Calculated properties

crystal  case  functional  remark  harmonic frequency ω of the band's lowest-frequency mode [cm-1]  ω_harm (highest mode of the band) [cm-1]
α-cristobalite SiO2(101) with a single-silanol density of 4.9 nm⁻²  band of the bend of CH bonded to two C and Ir (the 4th highest in wavenumber of 5 such; 2 modes per cell) at the reacting site after the step O-H* + Ir(MeCp)(chd) → O-Ir(chd)* + MeCpH (chd = 1,3-cyclohexadiene), supercell cross-section 1.6 nm²  r2SCAN+rVV10  such values missed their lab check in r2SCAN+rVV10; the product may have lower forms  895  925